Calculations on a C_Si-Ti_Si pair in beta-silicon nitride (charge 0, atom: C with 4 N at 1.47 to 1.55 Å, part of the defect) with HSE06 ΔSCF on r2SCAN geometries (remark: such values missed their lab check) yield a C 1s binding energy minus that of carbon substituting for silicon in charge state 0 of -0.15 eV.
Calculations on the reaction Ni(Me-amd)2* → Ni(Me-amd)* + Me-amd* on Al/Ni-terminated NiAl(110) precovered with 12.2 Al per nm² (1.64 nm² cell, Me-amd: N,N'-dimethylacetamidinate) with harmonic transition-state theory on r2SCAN+rVV10//rev-vdW-DF2 (remark: the same calculation in rev-vdW-DF2 missed its lab check on clean surfaces' barriers; the surface itself rearranges; an adsorbed state may be short-lived; the barrier may be far too high, as the top wasn't joined to the reactant; no saddle, as the path falls straight to the products; may be too fast, as any rise to the separated fragments isn't counted; further bonds break past the saddle) yield a log10(kf/s⁻¹) at 200 °C of 5.7, a log10(kf/s⁻¹) at 300 °C of 6.5 and a log10(kf/s⁻¹) at 400 °C of 7.1.
Calculations on an O atom (bonded to 5 Zn; to 4 Zn without the defect; 3.18 Å from the defect) at interstitial H (charge -1; as H on metal; nearest metals Zn at 1.6 Å, In at 1.9 Å, Zn at 2.7 Å, Zn at 3.0 Å and Zn at 3.1 Å) in amorphous In-Zn-O with In:Zn = 1:3 with LAK on r2SCAN geometries (remark: such values missed their lab check; a learned potential made the glass; usually not the lowest form at this charge) yield a C_Q(¹⁷O) of -2.39 MHz.
Calculations on Hf on Al's site next to Zn on Al's site in alpha-Al2O3 [R-3c] (in its lowest form at each charge) with r2SCAN (remark: the supercell may bias an open shell's anisotropy; not checked against measurements) yield a formation energy shift per percent of tensile biaxial (001) strain, q = +1, at EF = EV of -321 meV/%, a strain derivative of the defect formation energy for uniaxial stress along [100] (tensile strain positive), charge state +1, EF at the VBM, minimum over defect orientations of -138 meV/% and a formation energy change per unit tensile strain under [100] uniaxial stress, highest value over orientations, q = +1, EF at the valence band maximum of -94 meV/%.
Calculations on a single Ag adatom on clean RuAl(110) with rev-vdW-DF2 yield a nearest Al neighbor distance in the transition-state geometry of the most favorable hop of 2.57 Å, an adatom height at the transition state of the easiest hop, relative to the clean surface's outermost atom of 2.17 Å, a q_Bader(TS), lowest-barrier hop of -0.22 e and an abs(ms) of the adatom from Hirshfeld partitioning, saddle point of the lowest-barrier hop of 0.00 μ_B.
Calculations on W_i in wurtzite gallium nitride [P63mc, #186] (charge +1, spin 1/2, about Cs symmetry, nucleus: W with 3 N at 1.81 to 2.16 Å and 4 Ga at 2.34 to 2.71 Å, part of the defect and with the most spin) with DD-PBE0 on HSE06 geometries (remark: transition-metal guests' couplings missed their lab check; the orbital term is left out, and may be large; the isotropic part lacks core polarization) yield a b(¹⁸³W) (hyperfine tensor with A∥ = a + 2b) of 10.8 MHz.
With PBEsol (partly with r2SCAN force constants) + T-matrix and Boltzmann transport, we obtain for S_C in zinc-blende silicon carbide (q = +1, S = 1/2, n_def = 1 × 10²⁰ cm⁻³, no scattering by free electrons or holes) (remark: the same calculation in r2SCAN missed its lab check on dopants that give free carriers; the defect's scattering is probably a little low; leaves out scattering by the defect's spin or reorientation; may not be converged in the phonon mesh) a κph at T = 200 K of 455 W m-1 K-1, a κph at T = 400 K of 207 W m-1 K-1 and a κph at T = 600 K of 139 W m-1 K-1.
With r2SCAN, we obtain for interfacial Hf in the Cu(111)/Ta-TaN(0001) coincidence interface (Ta-terminated TaN, WC structure type) (1 solute per 0.66 nm², 4:3 surface unit cell match, twist angle 30°, TaN strain -0.6% and -0.6%) (remark: this method missed its lab check; an idealized interface, with no sites tried inside the TaN; the host has moments that may be an artifact; the conductor would break within itself first) a Rice-Wang ΔW_sep per solute, solute retained on the cleaved TaN surface (< 0 embrittling) of 0.23 eV and a solute-induced change in the work of separation per unit area, with the solute left on the TaN fracture surface of 0.06 J/m².